DFT results

[r2SCAN] Ba2AlF7 in P42/m, tetragonal (remark: without LO-TO splitting): highest zone-center phonon frequency = 649 cm⁻¹